Calculated properties

DFT (r2SCAN) run on LaBiHI2 [P-3m1] finished: volume = 33.7 Å³/atom
r2SCAN+rVV10 run on lithium zinc bromide [Pmn2_1, orthorhombic] finished: density = 3.56 g/cm³, cohesive energy = 2.96 eV/atom
hybrid DFT (HSE06) run on NaZnPS4 [I-4, tetragonal] finished: magnetic moment = 0.00 μB/atom
G0W0 with spin-orbit coupling run on CsICl2 [R-3m] finished: theoretical band gap = 4.65 eV
DFT (r2SCAN) run on potassium metavanadate [Pbcm, orthorhombic] finished: density = 2.93 g/cm³, energy above competing phases = -19 meV/atom, cohesive energy = 5.34 eV/atom [measured: density = 2.9 g/cm³ (orthorhombic, directly measured)]
phonons alone in PBEsol, at 300 K, with spin-orbit coupling run on LuScIr2 [Fm-3m, cubic] finished: phonon-limited resistivity at 300 K, with spin-orbit coupling = 6.48 μΩ cm, mean free path of electrons at 300 K, with spin-orbit coupling = 59.1 nm
DFT (r2SCAN) run on Sc3HgO [Pm-3m, cubic] finished: formation energy = -1.63 eV/atom
DFT (r2SCAN) run on KPtTl [Pnma, orthorhombic] finished: formation energy = -0.26 eV/atom
at 0 K, r2SCAN run on SrSb2O2(CO3)2 [Ccc2, orthorhombic] finished: largest clamped Pockels coefficient r = 9.18 pm/V, clamped n³r in the best direction = 61.9 pm/V, largest clamped n³r over the permittivity along the field = 6.39 pm/V
DFT (r2SCAN) run on lithium tetrafluoroaluminate [Cmc2_1, orthorhombic] finished: density = 2.74 g/cm³, cohesive energy = 5.04 eV/atom
a calculation of effective masses (r2SCAN on HSE06's structure, without spin-orbit coupling) run on YSnSbO6 [Pna2_1, orthorhombic] finished: hole mass in the lightest direction = 5.69 mₑ, hole mass in the heaviest direction = 35.54 mₑ, holes' distance to the next band at their edge = 0.03 eV, electrons' least distance to the next band, among the states near their edge = 1.34 eV, holes' least distance to the next band, among the states near their edge = 0.00 eV, distance from the electrons' edge to the other spin's = 0.00 eV
DFT (r2SCAN) run on CsCl-type TiOs finished: phonon-limited resistivity at 300 K along the best direction in r2SCAN = 4.20 μΩ cm, ratio of the highest to the lowest resistivity by direction in r2SCAN = 1, phonon-limited resistivity at 77 K by Ziman's formula = 0.41 μΩ cm, rise of the phonon-limited resistivity with temperature at 300 K in r2SCAN = 0.40 % per K, Drude lifetime of the electrons at 300 K in r2SCAN = 65.9 fs, plasma energy in r2SCAN = 4.20 eV